| crystal | space group | case | theory | distance from Hf to its nearest atom (at the core, charge 0) [Å] | Löwdin charge of Hf (at the core, charge 0) [e] | distance of its best site from the core's centre (charge 0) [Å] | excess Voronoi volume of its best site in the clean core (charge 0) [%] |
|---|---|---|---|---|---|---|---|
| silicon (Si) | Fd$\bar{3}$m, no. 227 | substitutional Hf on the Si site at the 90° Shockley partial dislocation, Burgers vector 1/6⟨112⟩, line along ⟨110⟩, glide plane (111), core structure: glide set, with the single-period reconstruction, one defect per 15.4 Å of line | DFT (r2SCAN) | 2.57 | 0.46 | 0.9 | -1.2 |